| Formula | System | Method | Al-F distance (bond that the reaction forms) [Å] | Al-F Mayer bond order (bond that the reaction forms) |
|---|---|---|---|---|
| entrance-channel complex of the gas-phase ZrHF3 + AlH3 → ZrH2F2 + AlH2F exchange reaction | 2S+1 = 1 | ωB97X-D3(BJ) | 3.80 | 0.00 |